Simulation summary

| formula | symmetry | case | method | remark | result |
|---|---|---|---|---|---|
| CoIrSb₂O₈ | P1̄ | - | LDA | - | density of states within about 0.4 eV of the Fermi energy 0.501 states/eV per atom |
| Ta₅V₃N₆ | C2/m | - | PBEsol | - | density of states within about 0.4 eV of the Fermi energy 0.448 states/eV per atom; arithmetic mean of the Voigt and Reuss shear moduli 166.1 GPa; Young's modulus (Voigt–Reuss–Hill average) 423.6 GPa; νH 0.275; polycrystalline longitudinal sound velocity 6.523 km/s; transverse wave speed cT in a polycrystalline solid 3.633 km/s |
| VS | P6₃mc | ↑↑↓↓ spin order | PBEsol | - | density of states within about 0.4 eV of the Fermi energy 0.956 states/eV per atom; largest atomic spin magnetic moment 1.945 Bohr magnetons; energy relative to the ferromagnetically initialized solution 0.844 meV per V atom |
| Li₂ReSe₃ | R3̄c | - | LDA | - | density of states within about 0.4 eV of the Fermi energy 0.513 states/eV per atom |
| Ga3B4N6As | R3m | - | vdW-DF-C09 | - | density of states within about 0.4 eV of the Fermi energy 0.035 states/eV per atom |
| Au₇In₂Ga₂ | C2/m | - | SOGGA | - | density of states within about 0.4 eV of the Fermi energy 0.284 states/eV per atom |
| Zr₃In₂S₆ | C2/m | - | r2SCAN | - | density of states within about 0.4 eV of the Fermi energy 0.390 states/eV per atom |
| Mg3NbIr4 | P4/mmm | - | LDA | - | density of states within about 0.4 eV of the Fermi energy 0.271 states/eV per atom |
| Co₂O | Pnnm | same cell size and shape as Co₂N | AM05 | - | density of states within about 0.4 eV of the Fermi energy 1.209 states/eV per atom; spin polarization around the Fermi energy -52.05 %; largest atomic spin magnetic moment 1.821 Bohr magnetons |
| Fe₃Au₅ | P2/m | - | PBEsol | not the ground state | density of states within about 0.4 eV of the Fermi energy 1.135 states/eV per atom; largest atomic spin magnetic moment 3.029 Bohr magnetons |
| Ti4NO | I41md | - | optB86b-vdW | - | density of states within about 0.4 eV of the Fermi energy 0.557 states/eV per atom |
| VZr₃Se₅Te₃ | P3m1 | same cell size and shape as VPt₃Se₅Te₃ | optB88-vdW | - | density of states within about 0.4 eV of the Fermi energy 0.436 states/eV per atom; spin polarization around the Fermi energy 42.28 %; largest atomic spin magnetic moment 1.774 Bohr magnetons |
| SnC9Si2 | P-4m2 | - | r2SCAN | - | density of states within about 0.4 eV of the Fermi energy 0.041 states/eV per atom |
| Ti₆W₅Co | Immm | - | PBEsol | - | density of states within about 0.4 eV of the Fermi energy 1.193 states/eV per atom |
| Mn₅Co₆Ga | Cmmm | - | vdW-DF-cx | - | density of states within about 0.4 eV of the Fermi energy 0.757 states/eV per atom; spin polarization around the Fermi energy 71.67 %; largest atomic spin magnetic moment 2.751 Bohr magnetons |
| CoNiAgSb₄ | C2/m | under biaxial strain of -1% in the (010) plane | LDA | - | density of states within about 0.4 eV of the Fermi energy 0.561 states/eV per atom |
| LaCu₂AsP | Cmcm | - | r2SCAN | - | density of states within about 0.4 eV of the Fermi energy 0.355 states/eV per atom |
| Mo₃VS₂Se₆ | Pm | under biaxial strain of -1.2% in the (001) plane | vdW-DF-C09 | - | density of states within about 0.4 eV of the Fermi energy 0.303 states/eV per atom |
| WCu₃Al₂ | P6₃/mmc | - | HSE12+SOC | - | density of states within about 0.4 eV of the Fermi energy 0.243 states/eV per atom |
| TiTa₃C₂ | C2/m | - | r2SCAN | - | density of states within about 0.4 eV of the Fermi energy 0.509 states/eV per atom |
| MnFeAu₄Pd₃ | P1̄ | P1̄-type order, 67% pairs of dissimilar atoms | HSE06 | - | density of states within about 0.4 eV of the Fermi energy 0.294 states/eV per atom; spin polarization around the Fermi energy -17.61 %; largest atomic spin magnetic moment 4.516 Bohr magnetons |
| TaHf₇N₄ | P3m1 | under biaxial strain of -0.8% in the (0001) plane | mBEEF | - | density of states within about 0.4 eV of the Fermi energy 0.537 states/eV per atom |
| Cr₂CN | P6̄m2 | - | r2SCAN | - | density of states within about 0.4 eV of the Fermi energy 0.506 states/eV per atom |
| CrNi3 | I4/mmm | - | r2SCAN | - | density of states within about 0.4 eV of the Fermi energy 1.171 states/eV per atom; spin polarization around the Fermi energy -9.30 %; largest atomic spin magnetic moment 2.503 Bohr magnetons; orbital part of the moment on the most strongly magnetic element 0.003 Bohr magnetons |